DFT results

1. Ru2Si (ruthenium silicide) (space group C2/m): DFT-r2SCAN mean Bader charge (Ru) -0.42 e, mean Bader charge (Si) 0.83 e